Calculated properties

lone Sc atom on a substrate-free pristine 1H-TaS2 single layer, adsorption configuration, supercell of 48 atoms excluding the adatom
functional: rev-vdW-DF2
work function (on the atom's side): 4.94 eV

gas-phase dissociation Zr(OMe)3(SMe)⁻ → Zr(OMe)2(SMe)⁻ + OCH3
functional: ωB97M-V//ωB97X-D3(BJ)
remark: not checked against measurements; the ion is at best metastable; a dipole-bound anion wouldn't show in this basis
dissociation energy at 0 K: 4.39 eV

amorphous multicomponent oxide with In, Ga and Zn cations in a mole ratio of 5:1:6, O atom (neighbours Zn at 1.98 Å (which has 4 O), Zn at 1.99 Å (5 O), Zn at 2.04 Å (4 O), In at 2.20 Å (5 O); 2.46 Å from the defect) at interstitial H (charge 0; as H on metal; nearest metals Zn at 1.7 Å, In at 2.5 Å, Zn at 3.1 Å, In at 3.1 Å and In at 3.3 Å)
functional: LAK on r²SCAN geometries
remark: a learned potential made the glass; the structure isn't a minimum in HSE06; this form is never the stable one in HSE06
isotropic ¹⁷O hyperfine coupling: -43.1 MHz
principal ¹⁷O hyperfine value (smallest in size): -22.7 MHz
principal ¹⁷O hyperfine value (middle in size): -23.0 MHz
principal ¹⁷O hyperfine value (largest in size): -83.5 MHz

yttrium monosilicide (Cmcm), Y-on-Si antisite
functional: r²SCAN
relaxation volume (96-site supercell): 19.4 Å³
Bader charge of the antisite Y atom: 0.01 e

N_Ti in γ-TiAl(110) (Al termination, site depth 4.2 Å), Miller indices in the 4-atom cell setting, N relaxes out of the substitutional position
functional: rev-vdW-DF2
height of N above the clean surface's top atoms: -2.77 Å
displacement of N from the lattice site: 1.92 Å
distance from N to the nearest Ti: 1.99 Å
distance from N to the nearest Al: 2.00 Å
Bader charge of N: -2.02 e
largest displacement of a host atom: 0.12 Å

ZrSi2-type LuGe2, DFT-r2SCAN optimised structure, c0 < a0 < b0
functional: LAK + Boltzmann transport with a constant mean free path
remark: the same calculation in r2SCAN missed its lab check; so anisotropic that a polycrystal's value can lie far from the mean
apparent carrier density from the size of the mean Hall coefficient at 295 K: 2.09 ×10²² cm⁻³
Hall mobility at 295 K per nm of mean free path: 2.30 cm²/(V s)

M-phase (P21/c) ZrO2 (111) film with 3 layers of metal ions and vacuum on both sides, before adsorption
functional: PBEsol on r²SCAN+rVV10 geometries
remark: not checked against measurements
surface energy (mean of both faces): 1.3 J/m2
energy relative to the bulk monoclinic (P21/c) phase: 650.8 meV per cation
magnitude of the difference between its faces' vacuum levels: 0.00 eV

amorphous SiO2 with 4.1 OH per nm², reaction [C4H9O3P]H* + Hf(NMe2)4 → [C4H9O3P]Hf(NMe2)3* + HNMe2 (Hf(NMe2)4 = tetrakis(dimethylamido)hafnium) at a full inhibitor layer of butylphosphonic acid (bound by BuPO3H2 + OH* → PC4H10O3* + H2O; 3.4 per nm²), 1.45 nm² cell
functional: optB88-vdW//r²SCAN+rVV10
remark: not checked against measurements; a chelated product may be lower; one patch of a glass that a learned potential made; the slab has a lower form
reaction energy (from the separated reactants to the adsorbed products): -2.76 eV
reaction energy (from the separated reactants to the separated products): -2.09 eV

wurtzite CoO(0001) with 5.7 bridging OH per nm² (a model of cobalt's native oxide), reaction [C6H5N]H* + HfCl4 → [C6H5N]HfCl3* + HCl at a full inhibitor layer of aniline (bound by aniline + OH* → C6H6N* + H2O; 3.6 per nm²), 1.40 nm² cell, gas at 10 Pa
functional: transition-state theory on rev-vdW-DF2//r²SCAN+rVV10
remark: not checked against measurements; from a constrained structure, not a true saddle; other bonds change too; the products lie above the transition state; this method nearly closes the oxide's gap; with estimated vibrations
log10 of the net rate per site in s⁻¹, ignoring competing reactions (150 °C): -30.9
log10 of the net rate per site in s⁻¹, ignoring competing reactions (250 °C): -22.1
log10 of the net rate per site in s⁻¹, ignoring competing reactions (350 °C): -16.3

H2 adsorbed on Mo(321) with an Si precoverage of 16.2 nm⁻², simulation cell of 1.11 nm² in the surface plane
functional: optB88-vdW//rev-vdW-DF2
remark: the same calculation in rev-vdW-DF2 missed its lab check on clean surfaces; it may split as it lands; it binds differently on the clean surface
change in adsorption energy from the clean surface (positive if weaker): 0.32 eV

amorphous Ga-Zn oxide (Ga:Zn = 1:1), O atom (bonded to 2 Ga and 2 Zn; 3.02 Å from the defect) at interstitial H (charge -1; as a hydroxyl; nearest metals Ga at 2.4 Å, Zn at 2.4 Å, Zn at 2.7 Å, Zn at 3.1 Å and Zn at 3.2 Å)
functional: LAK on r²SCAN geometries
remark: such values missed their lab check; a learned potential made the glass; metals trap two of the electrons, and in HSE06 such forms are almost never as stable as charge +1; includes a lasting rearrangement of the glass
quadrupole coupling C_Q of ¹⁷O: 2.73 MHz

HF-facilitated water attack on cluster-modeled SiGe (GeH2(SiH3)-SiH3) with Ge-Si bond rupture in an aqueous medium, extra explicit H2O: 3, etchant: 1 mol/L, pathway: direct, no adduct
functional: PBE0-D3(BJ)/SMD//B3LYP-D4
remark: this method missed its lab check; ωB97M-V's barriers for Ge and SiGe are far above those from measured etch rates
Gibbs energy barrier at 25 °C (largest rise from the reactants or any minimum reached first): 185.0 kJ/mol
log10 of the Eyring rate per bond in s⁻¹ (25 °C, 1 mol/L of etchant): -19.6